DFT (r2SCAN) predicts that tetragonal BeAl₂SnN₄ (space group I-42m, tetragonal) has a crystal density of 4.60 g cm⁻³, a decomposition energy (negative if stable) of 60 meV/atom and an energy of cohesion of 5.18 eV atom⁻¹. DFT (r2SCAN) gives cubic La₄IrIn₁₂ (space group Im-3m, cubic) a crystal density of 8.05 g cm⁻³, a decomposition energy (negative if stable) of 1 meV/atom, an energy of cohesion of 3.64 eV atom⁻¹ and a N(E_F) of 0.31 per eV per atom. r2SCAN+U predicts that triclinic Mn₂AuInTe₂O₁₂ (space group P-1, triclinic) has a crystal density of 6.39 g cm⁻³. DFT (r2SCAN) predicts that Hf2GaC (space group P63/mmc) has a crystal density of 11.23 g cm⁻³, an energy of cohesion of 6.64 eV atom⁻¹ and a N(E_F) of 0.252 per eV per atom. DFT (r2SCAN) predicts that rhombohedral TiV₂Au₂C₂ (space group R-3m, rhombohedral) has a crystal density of 10.65 g cm⁻³, a decomposition energy (negative if stable) of 33 meV/atom, an energy of cohesion of 5.71 eV atom⁻¹ and a N(E_F) of 0.40 per eV per atom. r2SCAN+rVV10 gives wurtzite LiBr a crystal density of 2.94 g cm⁻³, a decomposition energy (negative if stable) of 13 meV/atom and an energy of cohesion of 3.27 eV atom⁻¹. In experiments on LiBr (Fm-3m), the cohesive energy is 3.25 eV per atom (from formation heats). In experiments on LiBr (phase not stated), the density is 3.464 g/cm³ (298 K, cubic). r2SCAN+U gives LiSr6La2V3O16 (space group Cm) a crystal density of 5.46 g cm⁻³ and a decomposition energy (negative if stable) of 17 meV/atom. DFT (r2SCAN) predicts that triclinic BaAl₂ZrO₆ (space group P-1, triclinic) has a crystal density of 4.45 g cm⁻³, a decomposition energy (negative if stable) of 31 meV/atom and an energy of cohesion of 6.61 eV atom⁻¹. DFT (r2SCAN) gives tetragonal CuAlBPN₄ (space group I-4, tetragonal) a crystal density of 4.56 g cm⁻³, a decomposition energy (negative if stable) of 132 meV/atom and an energy of cohesion of 5.31 eV atom⁻¹. r2SCAN+rVV10 gives tetragonal Cs₃HgCl₅ (space group I4/mcm, tetragonal) a crystal density of 4.16 g cm⁻³, a decomposition energy (negative if stable) of 9 meV/atom and an energy of cohesion of 2.94 eV atom⁻¹. r2SCAN+rVV10 gives alpha-P₄S₄ (space group C2/c, monoclinic) a crystal density of 2.26 g cm⁻³, a decomposition energy (negative if stable) of 24 meV/atom and an energy of cohesion of 3.47 eV atom⁻¹. In experiments on it, the density is 2.22 g/cm³ (α). r2SCAN+rVV10 gives orthorhombic CaNi₈Zn₁₁Ge₄ (space group Imm2, orthorhombic) a crystal density of 7.87 g cm⁻³, a decomposition energy (negative if stable) of 78 meV/atom, an energy of cohesion of 3.40 eV atom⁻¹ and a N(E_F) of 0.31 per eV per atom. DFT-PBEsol predicts that AcRu2Ge2 (space group I4/mmm) has a crystal density of 9.95 g cm⁻³ and a N(E_F) of 0.37 per eV per atom. DFT (r2SCAN) gives tetragonal LaTh₂NbO₈ (space group I-42m, tetragonal) a crystal density of 7.79 g cm⁻³, a decomposition energy (negative if stable) of 75 meV/atom and an energy of cohesion of 7.48 eV atom⁻¹. DFT (r2SCAN) gives monoclinic Th₂Nb₂C₃ (space group C2/m, monoclinic) a crystal density of 9.48 g cm⁻³, an energy of cohesion of 7.26 eV atom⁻¹ and a N(E_F) of 0.37 per eV per atom. DFT (r2SCAN) gives cubic ScTa₃N₆ (space group Ia-3, cubic) a crystal density of 9.52 g cm⁻³, a decomposition energy (negative if stable) of -1 meV/atom and an energy of cohesion of 7.12 eV atom⁻¹. DFT (r2SCAN) gives monoclinic SnSiO₃ (space group P2/c, monoclinic) a crystal density of 4.85 g cm⁻³, a decomposition energy (negative if stable) of 94 meV/atom and an energy of cohesion of 5.57 eV atom⁻¹. DFT (r2SCAN) gives tetragonal FeGaCrO₄ (space group P4₁22, tetragonal) a crystal density of 5.47 g cm⁻³, a decomposition energy (negative if stable) of 30 meV/atom and an energy of cohesion of 5.19 eV atom⁻¹. DFT (r2SCAN) predicts that orthorhombic Y₃IrC (space group Pnma, orthorhombic) has a crystal density of 7.29 g cm⁻³, a decomposition energy (negative if stable) of 64 meV/atom, an energy of cohesion of 6.01 eV atom⁻¹ and a N(E_F) of 0.54 per eV per atom. DFT (r2SCAN) gives tetragonal MnFe₃Al₄ (space group P4/mmm, tetragonal) a crystal density of 5.26 g cm⁻³, a decomposition energy (negative if stable) of 6 meV/atom, an energy of cohesion of 4.21 eV atom⁻¹ and a N(E_F) of 0.40 per eV per atom. DFT (r2SCAN) gives MoSi2-type Zr₂Pd a crystal density of 7.99 g cm⁻³, a decomposition energy (negative if stable) of -35 meV/atom, an energy of cohesion of 5.65 eV atom⁻¹ and a N(E_F) of 0.61 per eV per atom. When Zr2Pd (amorphous) is measured, the density is 7.97 g/cm³ (melt-spun metallic glass, nominal composition). r2SCAN+U gives rhombohedral SrFeO₃ (space group R3m, rhombohedral) a crystal density of 5.24 g cm⁻³ and a decomposition energy (negative if stable) of 39 meV/atom. In the lab, SrFeO3 (perovskite, Pm-3m) shows a density of 5.488 g/cm³ (from unit-cell volume). DFT (r2SCAN) predicts that orthorhombic MgTiN₂ (space group Fdd2, orthorhombic) has a crystal density of 4.25 g cm⁻³, a decomposition energy (negative if stable) of 35 meV/atom and an energy of cohesion of 5.52 eV atom⁻¹. r2SCAN+rVV10 gives rhombohedral MgScSi₂Te₆ (space group R3, rhombohedral) a crystal density of 5.01 g cm⁻³, an energy of cohesion of 3.65 eV atom⁻¹ and a N(E_F) of 0.733 per eV per atom.